First-principles data

[r2SCAN] AlCu₅Ag₂ in I4/mmm, cell parameters taken from Ag₂Zn₅Al: average nearest-neighbor distance = 2.772 Å, avg. NN distance at the Cu site (12 neighbors) = 2.775 Å
[r2SCAN] CoAgP in F4̄3m, cell parameters taken from RhCoP: average nearest-neighbor distance = 2.307 Å, avg. NN distance at the Ag site (4 neighbors) = 2.307 Å
[r2SCAN] gahnite (Al₂ZnO₄), (110) in-plane biaxial strain of -3%, no out-of-plane cell relaxation: average nearest-neighbor distance = 1.875 Å, shortest Al–neighbor distance in the first coordination shell = 1.868 Å, distance from aluminum to the furthest atom in its first coordination sphere = 1.889 Å
[r²SCAN+D3(BJ)] SnF₄ in I4̄3m, at 6 GPa (remark: doubtful): average nearest-neighbor distance = 1.944 Å, avg. NN distance at the Sn site (4 neighbors) = 1.944 Å
[r2SCAN] Cd₂SnCs₂Te₄ in C2/m, cell parameters taken from Rb₂SnCd₂Te₄: average nearest-neighbor distance = 3.063 Å, avg. NN distance at the Cs site (14 neighbors) = 4.140 Å
[r2SCAN] CuAuSc in Cmcm, cell parameters taken from ScNiCu: average nearest-neighbor distance = 2.543 Å, avg. NN distance at the Au site (11 neighbors) = 2.683 Å
[r2SCAN] SrGeF6 in Fm-3m, +2.4% biaxial strain in the (111) plane, other dimensions held: average nearest-neighbor distance = 1.891 Å, shortest F–neighbor distance in the first coordination shell = 1.809 Å, distance from fluorine to the furthest atom in its first coordination sphere = 1.809 Å
[r2SCAN] BiGaSr₂O₆ in C2/m, cell parameters taken from Sr₂AuBiO₆: average nearest-neighbor distance = 2.075 Å, avg. NN distance at the Ga site (4 neighbors) = 1.901 Å
[r2SCAN] AlAu in P2₁3, cell parameters taken from PdAl: average nearest-neighbor distance = 2.533 Å, avg. NN distance at the Au site (13 neighbors) = 2.800 Å
[HSE06] ordered ZnS₀.₅Te₀.₅ in P3m1, (112̄0) in-plane biaxial strain of +2.4%, no out-of-plane cell relaxation: average nearest-neighbor distance = 2.477 Å, shortest S–neighbor distance in the first coordination shell = 2.376 Å, distance from sulfur to the furthest atom in its first coordination sphere = 2.522 Å
[r2SCAN] LiAu₃Y₄ in P4/mmm, (001) in-plane biaxial strain of +2.4%, no out-of-plane cell relaxation: average nearest-neighbor distance = 3.116 Å, shortest Li–neighbor distance in the first coordination shell = 3.324 Å, distance from lithium to the furthest atom in its first coordination sphere = 3.716 Å
[r2SCAN] ordered In₀.₈Al₀.₂Sb in I4̄m2, [110]–[001] shear strain: +1.5%: average nearest-neighbor distance = 2.787 Å, shortest In–neighbor distance in the first coordination shell = 2.821 Å, distance from indium to the furthest atom in its first coordination sphere = 2.840 Å
[HSE06] InScLa₂O₆ in R3̄, cell parameters taken from La₂AlInO₆: average nearest-neighbor distance = 2.078 Å, avg. NN distance at the Sc site (6 neighbors) = 2.017 Å
[r2SCAN] Ti4WRu3 in P4/mmm, on the lattice of Ti4WCo3: average nearest-neighbor distance = 2.601 Å, avg. NN distance at the Ru site (14 neighbors) = 2.774 Å
[r2SCAN] HP3-SiS₂, uniaxially strained by -4.5% along [001], zero transverse strain: average nearest-neighbor distance = 2.126 Å, shortest S–neighbor distance in the first coordination shell = 2.126 Å, distance from sulfur to the furthest atom in its first coordination sphere = 2.126 Å
[r2SCAN] B₂PSb in R3m, (112̄0) in-plane biaxial strain of +4.5%, no out-of-plane cell relaxation: average nearest-neighbor distance = 2.084 Å, shortest P–neighbor distance in the first coordination shell = 1.994 Å, distance from phosphorus to the furthest atom in its first coordination sphere = 2.207 Å